| compound | space group | case | method | remark | result |
|---|---|---|---|---|---|
| Sr₂CaAl₇ | #115 | - | GGA-PBEsol | - | volume 24 A^3/atom |
| NiF₂ | #65 | Fe_Ni, 1 in 8 | GGA-PBEsol | doubtful: it relaxed to a cell whose proportions differ from the given one's by over 8% | total magnetic moment per cell 2.145 μB; maximum local spin moment 3.695 μB |
| Sc3Ni2In4 | P-6 | Cd substituting for In (11-fold site), 1 in 12 | PET-OMat-S (machine-learned potential) | - | substitution energy 0.1 eV |
| In₇P₂As₂Sb₃ | #119 | V_As×, 28-atom cell, from the pure elements | TM | doubtful: it includes the strain energy of another functional's geometry | E_f 1.9 eV |
| Fe₃Co₃Ni₄ | #156 | Zn_Co (next to 6 Co, 3 Fe and 3 Ni), 16.7% Zn | GGA-PBEsol | - | electronic DOS in a window of about ±0.4 eV centered on the Fermi energy 1.086 states/eV per atom; spin polarization P close to the Fermi level -35.80 %; total magnetic moment per cell 26.92 μB; maximum local spin moment 2.404 μB |
| BaMg2Au | R3m | (11-20) surface, 7.2 Å film | HISS | - | electronic DOS in a window of about ±0.2 eV centered on the Fermi energy 0.508 states/eV per atom |
| ZrMoSi | Pnma | (100) surface, 10.4 Å film | GGA-PBEsol | - | electronic DOS in a window of about ±0.2 eV centered on the Fermi energy 0.721 states/eV per atom |
| Li₂SiS₃ | #9 | - | HSE | - | E_f -1.2 eV atom⁻¹ |
| MgRh₂Al | #123 | In_Mg, 1 in 8 | GGA-PBEsol | - | electronic DOS in a window of about ±0.4 eV centered on the Fermi energy 0.291 states/eV per atom |
| Pd₅Au₄Ag₂(100) | #2 | 14.3 Å film | r2SCAN+SOC | doubtful: it includes the strain energy of another functional's geometry | surface energy γ 1.6 J/m^2 |
| TaW₄Mo₃ | #47 | - | r²SCAN | - | electronic DOS in a window of about ±0.4 eV centered on the Fermi energy 0.419 states/eV per atom |
| Sr2Pd6BSi | C2/m | neutral H interstitial, 30-atom cell, from the pure elements | GGA-PBEsol | - | E_f -0.1 eV |
| double perovskite La₂FeCoO₆ | #148 | - | MS1 | - | maximum local spin moment 3.979 μB |
| Pt₂PdGe | #69 | Cu_Pt (13-fold site), 1 in 16 | GGA-PBEsol | - | substitution energy 0.3 eV |
| TiSn₃S₇Se | #6 | - | r2SCAN+D3(BJ) | - | E_f -0.8 eV atom⁻¹ |
| Ag₂CrO₂ | #164 | - | HSE | - | net spin moment 0.6 μ_B/atom |
| HfTa₂Si₂ | #127 | V_Hf×, 30-atom cell | r²SCAN | - | electronic DOS in a window of about ±0.4 eV centered on the Fermi energy 0.324 states/eV per atom |
| Fe₅Al₃B₂ | #127 | V_Fe× (4-fold site), 40-atom cell, from the pure elements | MS-PBEl | doubtful: it includes the strain energy of another functional's geometry | E_f 1.6 eV |
| PtGeTe(010) | #29 | 12.6 Å film | r2SCAN-L | - | ionization potential (IP) 5.0 eV |
| Sr3Al2Ge2 | Immm | (010) surface, 9.6 Å film | r2SCAN+rVV10 | doubtful: it includes the strain energy of another functional's geometry | surface energy γ 1.0 J/m^2 |
| MoReSn2S8 | P-6m2 | Al substituting for Sn, 12.5% Al | r2SCAN+D3(BJ) | - | electronic DOS in a window of about ±0.4 eV centered on the Fermi energy 0.194 states/eV per atom |
| TaMoN | #129 | Cr_Mo, 1 in 8 | GGA-PBEsol | - | substitution energy 0.1 eV |
| Zr₃Rh₂PdAl₃ | #189 | - | r²SCAN | - | incompressibility 155 GPa |
| ZnAl5S8 | I-4m2 | neutral Zn-on-S antisite (next to 3 Al and 1 Zn), 28-atom cell | r2SCAN+D4 | - | electronic DOS in a window of about ±0.4 eV centered on the Fermi energy 0.171 states/eV per atom |